the (21-30)-plane 180° domain wall of wz-GaN (an IDB* with a kink every 2½ cells, whose step moves those kinks, at -4% biaxial strain across the polar axis) was studied in r2SCAN+rVV10 (remark: not checked against measurements; small changes of the gap are unreliable), where its calculated band-gap energy (of a single domain, on the supercell's k-mesh) equals 2.43 eV, its calculated band-gap energy (with the walls, on the supercell's k-mesh) equals 2.53 eV, its valence band edge relative to the single-domain value equals -0.02 eV and its conduction band minimum relative to that of a single domain equals 0.08 eV.

A defect pair of substitutional carbon on the silicon site and substitutional sulfur on the oxygen site (C_Si–S_O) in alpha-quartz silica (space group No. 154) (charge 0, C1 symmetry, local vibrational mode: the highest of 3, in a phonon gap) was studied in DFT (r2SCAN), where its proportion of the vibrational mode's kinetic energy localised on the carbon of the defect equals 0.39, its mode kinetic energy fraction on O at 1.39 Å from the defect C atom (higher value of 2 such neighbors) equals 0.18, its kinetic energy distribution (KED) fraction for the more weakly contributing of 2 O atoms located 1.39 Å from the defect C equals 0.15, its squared amplitude of the normalized mass-weighted eigenvector on an O atom close to the defect equals 0.07 and its angle between the c axis and the displacement of the defect C atom equals 34 degrees.

Within r2SCAN-D4//ωB97X-D3(BJ), gaseous Ga(tBu)3 (name: tris(tert-butyl)gallium) (remark: not checked against measurements) is found to have an IP_ad of 6.92 eV, an adiabatic electron affinity of 0.46 eV and a first VDE of the corresponding monoanion of 1.06 eV.

electron-impact ion-pair formation from gas-phase SiOF(OH) giving SiF(OH)⁺ and O⁻ was studied in ωB97M-V//ωB97X-D3(BJ) (remark: not checked against measurements), where its thermochemical threshold at 0 K equals 13.80 eV.

A defect pair of substitutional aluminum on the silicon site and substitutional carbon on the nitrogen site (Al_Si–C_N) in beta-silicon nitride (space group No. 176) (charge 0, on the N site with 3 Si at 1.73 Å, atom: Al with 3 N at 1.82 Å and 1 C at 1.98 Å, part of the defect) was studied in PBEsol ΔSCF on r2SCAN geometries (remark: such values missed their lab check, which had only other elements), where its Al 2p XPS chemical shift vs. Al on the Si site (q = -1) equals 0.31 eV.

Within a collision-limit estimate on ωB97M(2)//PBE0-D3(BJ), the gas-phase reaction GaMe2(OMe) → GaMe2 + OMe (remark: not checked against measurements) is found to have an upper limit of log10 k∞ (k∞ in s⁻¹) at 200 °C of -25.9, an upper limit of log10 k∞ (k∞ in s⁻¹) at 300 °C of -18.2 and an upper limit of log10 k∞ (k∞ in s⁻¹) at 400 °C of -12.7.

the reaction Ni(CH2CHCH2)Cp(g) + 3 SiH2I2(g) → NiSi2(s) + CpH(g) + CH3CHCH2(g) + SiI2(g) + 4 HI(g) was studied in optB88-vdW//rev-vdW-DF2 (remark: this method missed its lab check, putting depositions too far uphill), where its electronic contribution to the reaction energy equals 1.83 eV, its reaction Gibbs energy at 200 °C with all gaseous species at partial pressures of 1 bar equals -0.16 eV, its reaction Gibbs energy at 300 °C with all gaseous species at partial pressures of 1 bar equals -0.55 eV and its reaction Gibbs energy at 400 °C with all gaseous species at partial pressures of 1 bar equals -0.95 eV.

Within rev-vdW-DF2, AlCl2F(ads) → AlClF(ads) + Cl(ads) on NiAl(110) with mixed Al/Ni termination is found to have a r(Al···Cl) of the scissile bond in the transition structure of 3.28 Å, an abs(ν_imag) at the TS, rigid slab of 43 1/cm, a Bader charge on the adsorbate in the transition state (net) of -0.56 e and a ZPE(TS) − ZPE(reactant state) of -0.02 eV.